Within DFT (r2SCAN), orthorhombic Sn3Pt5Ba (Cmcm, #63) is found to have a Fermi-level DOS including spin-orbit effects of 0.40 per eV per atom.

Y6Bi2SbTe3 (C2/m) was studied in r²SCAN+rVV10, where its Sb NQCC (absolute value) equals 20.5 MHz and its highest Sb NQR frequency equals 6.12 MHz.

Within r²SCAN+rVV10, monoclinic MgRbAsS3 (P2_1/m, #11) is found to have a mean energy of the filled sulfur 3p states measured from the valence band edge of -1.85 eV.

monoclinic La4GeSbSe2 (P2/m, #10) was studied in r²SCAN+rVV10, where its electric field gradient (EFG) Vzz at germanium nuclei equals 0.91 ×10²¹ V/m², its germanium electric field gradient (EFG) asymmetry parameter equals 0.92, its Ge NQCC (absolute value) equals 4.31 MHz, its highest Ge NQR frequency equals 0.666 MHz, its electric field gradient (EFG) Vzz at antimony nuclei equals 2.26 ×10²¹ V/m² and its antimony electric field gradient (EFG) asymmetry parameter equals 0.75.